Calculated properties

r2SCAN run on CsK2As7 in Cc finished: formation energy per atom = -0.47 eV atom⁻¹